Within PBEsol+DMFT, a slab model of the (100) surface of YMnPdSi2 (about 8 Å thick) is found to have a largest lasting magnetic moment of any d shell in the paramagnetic regime of 3.204 μ_B and a largest instantaneous d-shell magnetic moment of 3.406 μ_B.